DFT results

We ran r²SCAN on orthorhombic PdSi₂ in Cmce, No. 64 and found that its mean interband ε2 from 800 to 2500 nm is 28.

We ran r²SCAN on orthorhombic Sr₂Pd₃P₃ in Immm, No. 71 and found that its mean interband ε2 from 800 to 2500 nm is 20.

When tetragonal EuGaAl₃ in I4mm, No. 107 is calculated with r²SCAN, the mean interband ε2 from 800 to 2500 nm is 33.

We ran r²SCAN on orthorhombic Ru₃CuGa₄ in Pmmm, No. 47 and found that its mean interband ε2 from 800 to 2500 nm is 24.

We ran r²SCAN on tetragonal Hf₃VFe₄ in P4/mmm, No. 123 and found that its mean interband ε2 from 800 to 2500 nm is 29.

We ran r²SCAN on tetragonal Au₂AgGe in P4/mmm, No. 123 and found that its mean interband ε2 from 800 to 2500 nm is 39.

We ran r²SCAN on Mn3C2 in R-3c and found that its mean interband ε2 from 800 to 2500 nm is 29.

When tetragonal SrMgZnSn₂ in I4̄m2, No. 119 is calculated with r²SCAN, the mean interband ε2 from 800 to 2500 nm is 14.

When tetragonal Y₂Rh₄Zn₂B in I4/mmm, No. 139 is calculated with r²SCAN, the mean interband ε2 from 800 to 2500 nm is 29.

We ran r²SCAN on Yb2IrGe2 in C2/m and found that its mean interband ε2 from 800 to 2500 nm is 28.

We ran r2SCAN+rVV10 on monoclinic Y₆BiP₂Te₃ in C2/m, No. 12 and found that its mean interband ε2 from 800 to 2500 nm is 14.

We ran r²SCAN on tetragonal Ta₃Pd₂ in I4/mmm, No. 139 and found that its mean interband ε2 from 800 to 2500 nm is 34.

We ran r²SCAN on monoclinic LaNi₂Sb₂ in C2/m, No. 12 and found that its mean interband ε2 from 800 to 2500 nm is 25.

When MgGa3 in I4/mmm is calculated with r²SCAN, the mean interband ε2 from 800 to 2500 nm is 74.

We ran r²SCAN on Ir4ZnAl3 in R-3m and found that its mean interband ε2 from 800 to 2500 nm is 15.

When Y5Pd2Bi in I4/mcm is calculated with r²SCAN, the mean interband ε2 from 800 to 2500 nm is 37.